MoB-type tungsten monoboride (112) was studied in GGA-PBEsol, where its surface energy equals 2.71 J/m2.
Within r2SCAN meta-GGA, α'-strontium orthosilicate (001) (Pnma) is found to have a surface energy of 0.84 J/m2.